[r2SCAN] hexagonal N27 Ru1 V26 [P-6m2]: ρ_calc = 6.50 g cm⁻³, decomposition energy (negative if stable) = 20 meV per atom, cohesive energy (E_coh) = 6.03 eV/atom, electronic DOS g(EF) = 0.10 per eV per atom
[r2SCAN+rVV10] trigonal S6 Sb1 Sc3 [P-3]: ρ_calc = 3.30 g cm⁻³, decomposition energy (negative if stable) = 75 meV per atom, cohesive energy (E_coh) = 5.04 eV/atom
[r2SCAN+rVV10] trigonal Mg8 Se9 Zn1 [P3m1]: ρ_calc = 4.46 g cm⁻³, decomposition energy (negative if stable) = 41 meV per atom, cohesive energy (E_coh) = 3.61 eV/atom
[r2SCAN0] tetragonal As3 B4 O16 Sb1 [I-4]: ρ_calc = 3.81 g cm⁻³, decomposition energy (negative if stable) = 53 meV per atom